First-principles data

Compound & Symmetry & Case & Method & Remark & Result \\
\hline
GeSi2As3 & C2/m, no. 12 & free carriers (electrons) & HSE06 + spin-orbit coupling & - & Seebeck coefficient at 600 K (doping 1e+18 per cm³) -573 μV/K; Seebeck coefficient at 600 K (doping 1e+19 per cm³) -376 μV/K; Seebeck coefficient at 600 K (doping 1e+20 per cm³) -190 μV/K; Seebeck coefficient at 600 K (doping 1e+21 per cm³) -69 μV/K \\
K2YF5 (potassium yttrium pentafluoride) & Pnma, no. 62 & free carriers (electrons) & HSE06 + spin-orbit coupling & - & Seebeck coefficient at 600 K (doping 1e+18 per cm³) -503 μV/K; Seebeck coefficient at 600 K (doping 1e+19 per cm³) -307 μV/K; Seebeck coefficient at 600 K (doping 1e+20 per cm³) -132 μV/K \\
ordered Mg0.5Hg0.5Te & I-42d, no. 122 & free carriers (electrons) & r2SCAN + spin-orbit coupling & - & Seebeck coefficient at 600 K (doping 1e+18 per cm³) -323 μV/K; Seebeck coefficient at 600 K (doping 1e+19 per cm³) -147 μV/K; Seebeck coefficient at 600 K (doping 1e+20 per cm³) -53 μV/K \\
ordered In0.5Al0.5Se & C2/c, no. 15 & hole carriers & r2SCAN + spin-orbit coupling & The undoped crystal's own electrons and holes change the coefficient by 10 μV/K or more up to 10¹⁸ per cm³ at 600 K and up to 10¹⁹ at 900 K, and the second set's often at heavier doping and lower temperature too. Those values, of which some even have their sign reversed, hang on the gap, and on giving electrons and holes the same relaxation time. r2SCAN usually makes a gap too narrow. HSE06 gives these bands a gap of 0.56 eV & Seebeck coefficient at 600 K (doping 1e+18 per cm³) 187 μV/K; Seebeck coefficient at 600 K (doping 1e+19 per cm³) 343 μV/K; Seebeck coefficient at 600 K (doping 1e+20 per cm³) 171 μV/K; Seebeck coefficient at 600 K (doping 1e+21 per cm³) 61 μV/K \\
AgCuIn2Se4 & I-42m, no. 121 & hole carriers & r2SCAN + spin-orbit coupling & The undoped crystal's own electrons and holes change the coefficient by 10 μV/K or more up to 10¹⁹ per cm³ at 300 K, up to 10²⁰ at 600 K and up to 10²⁰ at 900 K, and the second set's often at heavier doping and lower temperature too. Those values, of which some even have their sign reversed, hang on the gap, and on giving electrons and holes the same relaxation time. r2SCAN usually makes a gap too narrow. HSE06 gives these bands a gap of 0.59 eV & Seebeck coefficient at 600 K (doping 1e+18 per cm³) -54 μV/K; Seebeck coefficient at 600 K (doping 1e+19 per cm³) 38 μV/K; Seebeck coefficient at 600 K (doping 1e+20 per cm³) 235 μV/K; Seebeck coefficient at 600 K (doping 1e+21 per cm³) 115 μV/K \\
ordered CdTe0.5Se0.25S0.25 & I-42m, no. 121 & free carriers (electrons) & r2SCAN + spin-orbit coupling & - & Seebeck coefficient at 600 K (doping 1e+18 per cm³) -301 μV/K; Seebeck coefficient at 600 K (doping 1e+19 per cm³) -132 μV/K; Seebeck coefficient at 600 K (doping 1e+20 per cm³) -44 μV/K \\
half-Heusler ZrCoBi & - & hole carriers & r2SCAN + spin-orbit coupling & The undoped crystal's own electrons and holes change the coefficient by 10 μV/K or more up to 10¹⁹ per cm³ at 900 K, and the second set's often at heavier doping and lower temperature too. Those values hang on the gap, and on giving electrons and holes the same relaxation time. HSE06 gives these bands a gap of 1.24 eV & Seebeck coefficient at 600 K (doping 1e+18 per cm³) 799 μV/K; Seebeck coefficient at 600 K (doping 1e+19 per cm³) 601 μV/K; Seebeck coefficient at 600 K (doping 1e+20 per cm³) 405 μV/K; Seebeck coefficient at 600 K (doping 1e+21 per cm³) 222 μV/K \\
tetragonal barium titanate & P4mm, no. 99 & hole carriers & r2SCAN + spin-orbit coupling & - & Seebeck coefficient at 600 K (doping 1e+18 per cm³) 717 μV/K; Seebeck coefficient at 600 K (doping 1e+19 per cm³) 518 μV/K; Seebeck coefficient at 600 K (doping 1e+20 per cm³) 321 μV/K; Seebeck coefficient at 600 K (doping 1e+21 per cm³) 131 μV/K \\
Pb3GeO5 & P2_1, no. 4 & hole carriers & HSE06 + spin-orbit coupling & - & Seebeck coefficient at 600 K (doping 1e+18 per cm³) 680 μV/K; Seebeck coefficient at 600 K (doping 1e+19 per cm³) 482 μV/K; Seebeck coefficient at 600 K (doping 1e+20 per cm³) 289 μV/K; Seebeck coefficient at 600 K (doping 1e+21 per cm³) 120 μV/K \\
NaCu3Te2 & R-3m, no. 166 & hole carriers & HSE06 + spin-orbit coupling & - & Seebeck coefficient at 600 K (doping 1e+18 per cm³) 504 μV/K; Seebeck coefficient at 600 K (doping 1e+19 per cm³) 309 μV/K; Seebeck coefficient at 600 K (doping 1e+20 per cm³) 140 μV/K; Seebeck coefficient at 600 K (doping 1e+21 per cm³) 82 μV/K \\
P2TeO6F2 & P-3, no. 147 & hole carriers & r2SCAN + spin-orbit coupling & - & Seebeck coefficient at 600 K (doping 1e+18 per cm³) 740 μV/K; Seebeck coefficient at 600 K (doping 1e+19 per cm³) 542 μV/K; Seebeck coefficient at 600 K (doping 1e+20 per cm³) 345 μV/K; Seebeck coefficient at 600 K (doping 1e+21 per cm³) 159 μV/K \\
La3Ge3Cl2 & C2/m & electrons & r2SCAN + spin-orbit coupling & The undoped crystal's own electrons and holes change the coefficient by 10 μV/K or more up to 10²¹ per cm³ at 300 K, up to 10²¹ at 600 K and up to 10²¹ at 900 K, and the second set's often at heavier doping and lower temperature too. Those values hang on the overlap, and on giving electrons and holes the same relaxation time. r2SCAN can close a real gap. HSE06 gives these bands no gap & Seebeck coefficient at 600 K (doping 1e+18 per cm³) -20 μV/K; Seebeck coefficient at 600 K (doping 1e+19 per cm³) -20 μV/K; Seebeck coefficient at 600 K (doping 1e+20 per cm³) -20 μV/K; Seebeck coefficient at 600 K (doping 1e+21 per cm³) -16 μV/K \\
PbGaO(BO3) & Pnma, no. 62 & hole carriers & HSE06 + spin-orbit coupling & - & Seebeck coefficient at 600 K (doping 1e+18 per cm³) 692 μV/K; Seebeck coefficient at 600 K (doping 1e+19 per cm³) 494 μV/K; Seebeck coefficient at 600 K (doping 1e+20 per cm³) 296 μV/K; Seebeck coefficient at 600 K (doping 1e+21 per cm³) 112 μV/K \\
La4N2Se2S & C2/m, no. 12 & free carriers (electrons) & r2SCAN + spin-orbit coupling & The undoped crystal's own electrons and holes change the coefficient by 10 μV/K or more up to 10¹⁸ per cm³ at 900 K, and the second set's often at heavier doping and lower temperature too. Those values hang on the gap, and on giving electrons and holes the same relaxation time. r2SCAN usually makes a gap too narrow. HSE06 gives these bands a gap of 1.62 eV & Seebeck coefficient at 600 K (doping 1e+18 per cm³) -638 μV/K; Seebeck coefficient at 600 K (doping 1e+19 per cm³) -440 μV/K; Seebeck coefficient at 600 K (doping 1e+20 per cm³) -243 μV/K; Seebeck coefficient at 600 K (doping 1e+21 per cm³) -69 μV/K \\
ABW-type CsAlSiO4 & - & hole carriers & HSE06 + spin-orbit coupling & - & Seebeck coefficient at 600 K (doping 1e+18 per cm³) 799 μV/K; Seebeck coefficient at 600 K (doping 1e+19 per cm³) 600 μV/K; Seebeck coefficient at 600 K (doping 1e+20 per cm³) 402 μV/K; Seebeck coefficient at 600 K (doping 1e+21 per cm³) 206 μV/K \\
BaMgAsF & P4/nmm, no. 129 & hole carriers & HSE06 + spin-orbit coupling & - & Seebeck coefficient at 600 K (doping 1e+18 per cm³) 650 μV/K; Seebeck coefficient at 600 K (doping 1e+19 per cm³) 452 μV/K; Seebeck coefficient at 600 K (doping 1e+20 per cm³) 261 μV/K; Seebeck coefficient at 600 K (doping 1e+21 per cm³) 96 μV/K \\
Mg2Rh5GaB2 & P4/mbm, no. 127 & hole carriers & r2SCAN + spin-orbit coupling & The undoped crystal's own electrons and holes change the coefficient by 10 μV/K or more up to 10²¹ per cm³ at 300 K, up to 10²¹ at 600 K and up to 10²¹ at 900 K, and the second set's often at heavier doping and lower temperature too. Those values hang on the overlap, and on giving electrons and holes the same relaxation time. r2SCAN can close a real gap & Seebeck coefficient at 600 K (doping 1e+18 per cm³) 19 μV/K; Seebeck coefficient at 600 K (doping 1e+19 per cm³) 19 μV/K; Seebeck coefficient at 600 K (doping 1e+20 per cm³) 19 μV/K; Seebeck coefficient at 600 K (doping 1e+21 per cm³) 16 μV/K \\
C12H12CdCl2N2O2 & P-1 & holes & r2SCAN + spin-orbit coupling & - & Seebeck coefficient at 600 K (doping 1e+18 per cm³) 742 μV/K; Seebeck coefficient at 600 K (doping 1e+19 per cm³) 543 μV/K; Seebeck coefficient at 600 K (doping 1e+20 per cm³) 345 μV/K; Seebeck coefficient at 600 K (doping 1e+21 per cm³) 147 μV/K \\
Ba6PtS5 & C2/m, no. 12 & hole carriers & r2SCAN + spin-orbit coupling & The holes are so heavy that they may hop rather than move in bands, which the calculation assumes & Seebeck coefficient at 600 K (doping 1e+18 per cm³) 792 μV/K; Seebeck coefficient at 600 K (doping 1e+19 per cm³) 593 μV/K; Seebeck coefficient at 600 K (doping 1e+20 per cm³) 394 μV/K; Seebeck coefficient at 600 K (doping 1e+21 per cm³) 194 μV/K \\
Y4SnTe4 & C2/m, no. 12 & hole carriers & r2SCAN + spin-orbit coupling & The undoped crystal's own electrons and holes change the coefficient by 10 μV/K or more up to 10²⁰ per cm³ at 300 K, up to 10²⁰ at 600 K and up to 10²⁰ at 900 K, and the second set's often at heavier doping and lower temperature too. Those values, of which some even have their sign reversed, hang on the overlap, and on giving electrons and holes the same relaxation time. r2SCAN can close a real gap. HSE06 gives these bands no gap & Seebeck coefficient at 600 K (doping 1e+18 per cm³) -46 μV/K; Seebeck coefficient at 600 K (doping 1e+19 per cm³) -44 μV/K; Seebeck coefficient at 600 K (doping 1e+20 per cm³) -23 μV/K; Seebeck coefficient at 600 K (doping 1e+21 per cm³) 34 μV/K \\
KAlTe2 & I4/mcm, no. 140 & hole carriers & r2SCAN + spin-orbit coupling & - & Seebeck coefficient at 600 K (doping 1e+18 per cm³) 670 μV/K; Seebeck coefficient at 600 K (doping 1e+19 per cm³) 472 μV/K; Seebeck coefficient at 600 K (doping 1e+20 per cm³) 277 μV/K; Seebeck coefficient at 600 K (doping 1e+21 per cm³) 100 μV/K \\
TbRhSi3 & I4mm, no. 107 & hole carriers & r2SCAN + spin-orbit coupling & The undoped crystal's own electrons and holes change the coefficient by 10 μV/K or more up to 10²¹ per cm³ at 300 K, up to 10²¹ at 600 K and up to 10²¹ at 900 K, and the second set's often at heavier doping and lower temperature too. Those values hang on the overlap, and on giving electrons and holes the same relaxation time. In the DFT code and without spin-orbit coupling, HSE06 gives these bands no gap & Seebeck coefficient at 600 K (doping 1e+18 per cm³) 5 μV/K; Seebeck coefficient at 600 K (doping 1e+19 per cm³) 5 μV/K; Seebeck coefficient at 600 K (doping 1e+20 per cm³) 5 μV/K; Seebeck coefficient at 600 K (doping 1e+21 per cm³) 4 μV/K \\
HoN (holmium nitride) & Fm-3m, no. 225 & free carriers (electrons) & r2SCAN + spin-orbit coupling & The undoped crystal's own electrons and holes change the coefficient by 10 μV/K or more up to 10¹⁸ per cm³ at 600 K and up to 10¹⁹ at 900 K, and the second set's often at heavier doping and lower temperature too. Those values hang on the gap, and on giving electrons and holes the same relaxation time. r2SCAN usually makes a gap too narrow. In the DFT code and without spin-orbit coupling, HSE06 gives these bands a gap of 0.89 eV & Seebeck coefficient at 600 K (doping 1e+18 per cm³) -322 μV/K; Seebeck coefficient at 600 K (doping 1e+19 per cm³) -308 μV/K; Seebeck coefficient at 600 K (doping 1e+20 per cm³) -138 μV/K \\
BaAu2F12 & P-4m2 & holes & r2SCAN + spin-orbit coupling & The holes are so heavy that they may hop rather than move in bands, which the calculation assumes & Seebeck coefficient at 600 K (doping 1e+18 per cm³) 784 μV/K; Seebeck coefficient at 600 K (doping 1e+19 per cm³) 586 μV/K; Seebeck coefficient at 600 K (doping 1e+20 per cm³) 388 μV/K; Seebeck coefficient at 600 K (doping 1e+21 per cm³) 194 μV/K \\